DFT results

Calculations on V$_2$AsP (Amm2) with PBEsol yield a mean distance from As to its 6 nearest neighbours of 2.463 Å.

With PBE, we obtain for Ta$_2$AsP (Pc) a mean distance from As to its 6 nearest neighbours of 2.594 Å and a mean distance from P to its 6 nearest neighbours of 2.576 Å.